crystal & symmetry & functional & largest atom-resolved magnetic moment [Bohr magnetons] & magnetization [T] & ferromagnetic stabilization energy relative to the lowest competing magnetic order [meV per magnetic atom] \\
\hline
Co$_2$Sb$_2$O$_5$ & No. 92 & r2SCAN+U+rVV10 & 2.53 & 0.00 & -28 \\